We ran r²SCAN on InSbO3 in R3m (at 6 GPa) and found that its volume is 14.8 Å^3/atom.
We ran r²SCAN on tetragonal Y₂TiMoO₈ in I4̄ and found that its volume is 12.1 Å^3/atom.
We ran TM on AuCu2Zn in I4/mmm and found that its volume is 13.3 Å^3/atom.
We ran r²SCAN on cubic Tl₂VF₆ in Fm3̄m and found that its volume is 17.1 Å^3/atom.